transition-state theory on ωB97M-V//r2SCAN+rVV10 gives H2 adsorbed on methylated amorphous SiO2 (a model of SiOCH), with 2.8 Si-CH3 and 1.4 OH per nm², carrying the product of O-H* + Mo(cht)(CO)3 → O-Mo(CO)3(cht·H)* (1.45 nm² supercell, gas pressure 10 Pa) (remark: not checked against measurements; one patch of a glass that a learned potential made; the precursor's own reaction is doubtful; the slab may have a lower form) a log10 of the equilibrium fractional coverage by the intact molecule, ignoring reactions (250 °C) of -7.7.

transition-state theory on optB88-vdW//r2SCAN+rVV10 gives (1-ethyl-1,4-cyclohexadiene)(ethylbenzene)ruthenium adsorbed on bare amorphous Al2O3 (1.11 nm² cell, gas at 10 Pa) (remark: not checked against measurements; crowded by its periodic images; includes a rearrangement of the surface; one patch of a glass that a learned potential made) a log10 of the equilibrium fractional coverage by the intact molecule, ignoring reactions (250 °C) of 0.0.

transition-state theory on r2SCAN+rVV10 gives MoO2Cl2 adsorbed on a full inhibitor layer of acetic acid (bound by AcOH → C2H3O2* + ½ H2; 5.2 per nm²) on clean c-TaN(100), distorted (1.54 nm² supercell, gas pressure 10 Pa) (remark: not checked against measurements; the adsorbed precursor is ionized, so this holds only at about one per cell; the ideal slab's distortion is peculiar to this cell; with estimated vibrations) a log10 of the equilibrium fractional coverage by the intact molecule, ignoring reactions (400 °C) of -5.2.

transition-state theory on HSE06-D3(BJ)//r2SCAN+rVV10 gives tetrakis(dimethylamido)hafnium adsorbed on a full inhibitor layer of benzoic acid (bound by PhCOOH + OH* → C7H5O2* + H2O; 5.0 per nm²), less one molecule per cell, on amorphous HfO2 with 6.7 OH per nm² (1.19 nm² cell, gas at 10 Pa) (remark: not checked against measurements; one patch of a glass that a learned potential made; with estimated vibrations) a log10 of the equilibrium fractional coverage by the intact molecule, ignoring reactions (250 °C) of -8.4.

transition-state theory on optB88-vdW//r2SCAN+rVV10 gives bis(ethylcyclopentadienyl)ruthenium adsorbed on a full inhibitor layer of CF3C2H4SH (bound by CF3C2H4SH → C3H4SF3* + ½ H2; 5.7 per nm²) on bare Ru(0001) slab (1.57 nm² supercell, gas pressure 10 Pa) (remark: not checked against measurements; with estimated vibrations) a log10 of the equilibrium fractional coverage by the intact molecule, ignoring reactions (250 °C) of -8.0.

transition-state theory on r2SCAN+rVV10 predicts that H2O adsorbed on a full inhibitor layer of 3-hexyne (bound by hexyne → C6H9* + ½ H2; 3.4 per nm²) on bare Co(0001) (1.47 nm² cell, gas at 10 Pa) (remark: this method missed its lab check on layers' densities and losses) has a log10 of the equilibrium fractional coverage by the intact molecule, ignoring reactions (250 °C) of -7.6.

transition-state theory on rev-vdW-DF2//r2SCAN+rVV10 gives Mo(CO)6 adsorbed on a full inhibitor layer of ethanol (bound by EtOH → C2H5O* + ½ H2; 6.7 per nm²), less one molecule per cell, on clean TiN(100) (1.78 nm² supercell, gas pressure 10 Pa) (remark: not checked against measurements; with estimated vibrations) a log10 of the equilibrium fractional coverage by the intact molecule, ignoring reactions (250 °C) of -9.1.

transition-state theory on r2SCAN+rVV10 gives bis(ethylcyclopentadienyl)ruthenium adsorbed on a full inhibitor layer of (dimethylamino)trimethylsilane (bound by SiMe3(NMe2) → SiC3H9* + C2H6N*; 1.1 per nm²) on molybdenum (110) surface with an ordered (2×1) oxygen adlayer in three-fold hollows at half-monolayer coverage (1.82 nm² supercell, gas pressure 10 Pa) (remark: not checked against measurements; with estimated vibrations) a log10 of the equilibrium fractional coverage by the intact molecule, ignoring reactions (250 °C) of -6.3.

transition-state theory on optB88-vdW//r2SCAN+rVV10 gives bis(ethylcyclopentadienyl)ruthenium adsorbed on tungsten (110) surface with an ordered (2×1) oxygen adlayer in three-fold hollows at half-monolayer coverage (1.13 nm² supercell, gas pressure 10 Pa) (remark: not checked against measurements) a log10 of the equilibrium fractional coverage by the intact molecule, ignoring reactions (250 °C) of -3.6.

transition-state theory on optB88-vdW//r2SCAN+rVV10 predicts that (cyclopentadienyl)tris(dimethylamido)hafnium adsorbed on a full inhibitor layer of butanoic acid (bound by nPrCOOH → C4H7O2* + ½ H2; 6.1 per nm²), less one molecule per cell, on bare Cu(111) slab (1.48 nm² supercell, gas pressure 10 Pa) (remark: not checked against measurements; with estimated vibrations) has a log10 of the equilibrium fractional coverage by the intact molecule, ignoring reactions (250 °C) of -8.1.

transition-state theory on r2SCAN+rVV10 predicts that H2 adsorbed on β-Si3N4(0001) with 6.0 OH and 6.0 NH per nm², carrying the product of O-H* + Ru(EtCp)(NC4H4) → O-Ru(EtCp)* + pyrrole (1.50 nm² cell, gas at 10 Pa) (remark: not checked against measurements; the slab has a lower form) has a log10 of the equilibrium fractional coverage by the intact molecule, ignoring reactions (250 °C) of -5.0.

transition-state theory on HSE06-D3(BJ)//r2SCAN+rVV10 gives H2O adsorbed on a full inhibitor layer of 3-hexyne (bound by hexyne + H* → C6H11*; 2.7 per nm²) on amorphous WO3 with 4.1 OH per nm² (a model of tungsten's native oxide) (1.46 nm² cell, gas at 10 Pa) (remark: r2SCAN+rVV10 missed its lab check on layers' densities and losses; one patch of a glass that a learned potential made) a log10 of the equilibrium fractional coverage by the intact molecule, ignoring reactions (250 °C) of -8.7.